Calculations on LaPtGe3 [P2/m] with r2SCAN yield a formation energy of -0.75 eV/atom.

Calculations on the (11-20) surface of K2PbSnAs2 [P3m1] (8.4 Å film) with PBEsol yield a valence band maximum below the vacuum level of 3.34 eV.

Calculations on the (010) surface of FeBi2F8 [C2/m] (11.0 Å film) with HSE06 yield a surface energy of 0.37 J m⁻².

With TM, we obtain for CoSeS [P3m1] an average DOS within approximately ±0.2 eV of the Fermi level of 0.606 states/eV per atom and a Fermi velocity averaged over the Fermi surface of 4.039 10⁵ m/s.

Calculations on a neutral carbon vacancy (next to 3 Hf and 3 Ta) in Hf5Ta2C7 [P-1] (28-atom cell) with r2SCAN yield a mean radial shift ⟨Δr⟩ of the defect's first neighbours (negative if inward) of 0.084 angstrom and a max. displacement of host atoms of 0.104 angstrom.

Calculations on a (010) film of iron(II) pyrophosphate (Fe2P2O7) (about 12 Å thick, with Cr for the outermost Fe) with r2SCAN yield a magnetization M of 0.73 μB per atom.

With MACE-MPA-0 (machine-learned potential), we obtain for YPtAg [Cmcm] a lowest zone-center optical phonon frequency (negative if imaginary) of 62.01 1/cm.

Calculations on Mg3Gd [Fm-3m] with MS0 (remark: not the ground state) yield an average DOS within approximately ±0.4 eV of the Fermi level of 0.464 states/eV per atom, a spin polarization around the Fermi energy of 5.71 % and a largest single-site spin moment (m_max) of 7.053 Bohr magnetons.

Calculations on the (10-10) surface of Y3PTe2 [P-3m1] (14.3 Å film) with SCAN+rVV10 yield a WF of 3.52 eV.

With r2SCAN, we obtain for iron at the palladium position in Ti2IrPdCu2Al2 [P-4m2] (1 in 4) a substitution energy of 1.39 eV.

With RS-DDH, we obtain for Ga substituting for Sn in TlSnCl3 [R-3] (1 in 6) a calculated electronic gap between occupied and empty levels of 2.004 eV, a net magnetic moment of the simulation cell (spin only) of 1 Bohr magnetons and a largest single-site spin moment (m_max) of 0.425 Bohr magnetons.

Calculations on antimony at the selenium position (next to 3 Cu and 1 Si) in Cu2SiSe3 [Imm2] (1 in 15) with r2SCAN yield a substitution energy of 1.73 eV.

With HSE06, we obtain for a neutral Mo vacancy (site 2 of 4) in TaWMo4P6 [P1] (36-atom cell, from the pure elements) (remark: doubtful: it includes the strain energy of another functional's geometry) a defect formation enthalpy ΔH_f of 2.22 eV.

With SCAN0, we obtain for CuTaVO6 [P1] (remark: not the ground state; doubtful: the cells may differ in a second way, such as a distortion that only some of them made, so their differences needn't come from the stated change) a calculated bandgap energy of 3.90 eV.

Calculations on SiSTe [P2_1/c] with r²SCAN+D3(BJ) yield an E_onset (α = 10 μm⁻¹) of 2.702 eV, an optical reflectivity at a wavelength of 589 nm of 23.01 %, a refractive index at 589 nm of 2.844, an extinction coefficient at 589 nm of 0.001, a refractive index at 193 nm of 2.231 and an extinction coefficient at 193 nm of 1.771.

Calculations on the (110) surface of MgNi2H3 [Cmce] (6.0 Å film) with r²SCAN+rVV10 yield an average DOS within approximately ±0.2 eV of the Fermi level of 0.280 states/eV per atom.

With PBEsol, we obtain for the (010) surface of Y2NiGe6 [Amm2] (7.9 Å film) (remark: doubtful) an average DOS within approximately ±0.2 eV of the Fermi level of 0.405 states/eV per atom.

With PBEsol, we obtain for the (311) surface of barium hexaboride (BaB6) [Pm-3m] (5.1 Å film) a WF of 3.19 eV. When BaB6 (Pm-3m) is measured, the work function is 3.5 eV (effective Richardson value, thermionic emission).

With HISS, we obtain for the (010) surface of Pt5NiGeSi2 [Amm2] (11.5 Å film) a WF of 5.14 eV.

Calculations on cadmium at the aluminum position (site 2 of 3) in Al3P2As [Cmc2_1] (1 in 36) with PET-MAD-S 1.6 (machine-learned potential) yield a substitution energy of 1.59 eV.

With HSE06, we obtain for Ag substituting for Pb (site 2 of 2) in Pb3CdTe4 [Cmmm] (1 in 12) (remark: doubtful: it includes the strain energy of another functional's geometry) a substitution energy of 1.14 eV.

With r2SCAN, we obtain for CrRh8 [I4/mmm] a lattice parameter a of 8.028 angstrom, a unit cell dimension c of 3.770 angstrom, a volumetric mass density of 11.96 g cm⁻³, a mean distance to the closest neighbouring atom of 2.615 angstrom and an average distance from Rh to its 12 nearest neighbors of 2.678 angstrom.

Calculations on a neutral chromium vacancy in WCrCo2 [P4/mmm] (32-atom cell) with r2SCAN yield a mean radial shift ⟨Δr⟩ of the defect's first neighbours (negative if inward) of -0.016 angstrom and a max. displacement of host atoms of 0.073 angstrom.

Calculations on the (100) surface of NbNi2Si2 [I4/mmm] (7.2 Å film) with rMS-RPBEl yield an average DOS within approximately ±0.2 eV of the Fermi level of 0.774 states/eV per atom.

With HSE06, we obtain for BaCaAl4O8 [Pm] an E_onset (α = 10 μm⁻¹) of 6.926 eV, an optical reflectivity at a wavelength of 589 nm of 7.256 %, a refractive index at 589 nm of 1.737, an extinction coefficient at 589 nm of 0.000, a refractive index at 193 nm of 2.019 and an extinction coefficient at 193 nm of 0.048.

With rMS-RPBEl, we obtain for carbon at the oxygen position in alpha-cristobalite silicon dioxide [P4_12_12] (6.25% C) a net magnetic moment of the simulation cell (spin only) of 2 Bohr magnetons and a largest single-site spin moment (m_max) of 0.846 Bohr magnetons.

Calculations on the (11-20) surface of ZnAlPS [R3m] (9.6 Å film) with HISS (remark: doubtful: it includes the strain energy of another functional's geometry) yield a surface energy of 0.81 J m⁻².

With HSE06, we obtain for CsBiO2 [C2/c] a lattice parameter a of 8.368 angstrom, a unit-cell edge length b of 9.725 angstrom and a unit cell dimension c of 5.964 angstrom.

With PET-OMat-S+D3(BJ) (machine-learned potential), we obtain for Zr2S3Se [C2/m] a lowest zone-center optical phonon frequency (negative if imaginary) of 47.99 1/cm.

With MACE-MPA-0 (machine-learned potential), we obtain for MgHfPd2 [Cmmm] a G_VRH of 31.94 GPa, a polycrystalline Young's modulus (Hill) of 84.26 GPa, an elastic stiffness coefficient c11 of 107.5 GPa, an elastic stiffness coefficient c12 of 70.60 GPa, an elastic stiffness coefficient c13 of 65.53 GPa and an elastic stiffness coefficient c33 of 87.49 GPa.

Calculations on a neutral selenium vacancy (site 3 of 3) in Pt2Se3Te [P2/m] (24-atom cell, from the pure elements) with SCAN+rVV10 (remark: doubtful: it includes the strain energy of another functional's geometry) yield a defect formation enthalpy ΔH_f of 2.17 eV.

Calculations on Pt4Ni3Pd3Cu2 [I4/mmm] with r2SCAN yield an average DOS within approximately ±0.4 eV of the Fermi level of 1.045 states/eV per atom, a spin polarization around the Fermi energy of -46.27 % and a largest single-site spin moment (m_max) of 1.039 Bohr magnetons.